| crystal | symmetry | case | method | cell volume per atom [Å³ per atom] |
|---|---|---|---|---|
| trigonal KLiZnTe2 | P3m1 | - | vdW-DF3-opt2 | 29 |
| monoclinic ordered Si0.5Ge0.5 | C2/m | pressurized to 2 GPa | PET-MAD-S 1.6 (machine-learned potential) | 21 |
| kesterite AgCuZnSnSe4 | - | - | DFT-LDA | 24 |
| Ta2Mo | P4/mmm | - | MACE-MPA-0 (machine-learned potential) | 17 |